We ran LAK on r2SCAN geometries on an O atom (bonded to 3 In and 1 Ga; 3.01 Å from the defect) at interstitial H (charge +1; as a hydroxyl; nearest metals Ga at 2.4 Å, In at 2.6 Å, In at 2.6 Å, In at 2.9 Å and In at 3.2 Å) in indium gallium oxide (amorphous, 1 In per 1 Ga) (remark: such values missed their lab check; a learned potential made the glass) and found that its oxygen-17 quadrupolar coupling C_Q is -2.64 MHz.
We ran r2SCAN on an O atom (neighbours Ga at 1.82 Å (which has 4 O), Zn at 1.97 Å (4 O), In at 2.15 Å (6 O); 2.62 Å from the defect) at an O vacancy holding one H (charge -1; as H on metal; the missing O was bonded to 1 In, 1 Ga and 1 Zn; nearest metals In at 2.0 Å, Zn at 2.1 Å, Ga at 2.6 Å, Ga at 3.2 Å and Zn at 3.5 Å) in amorphous multicomponent oxide with In, Ga and Zn cations in a mole ratio of 1:2:1 (remark: such values missed their lab check; a learned potential made the glass; metals trap two of the electrons, and in HSE06 such forms are almost never as stable as charge +1; includes a lasting rearrangement of the glass; the sign means little, as η is near 1) and found that its oxygen-17 quadrupolar coupling C_Q is 3.74 MHz and its η (EFG) is 0.99.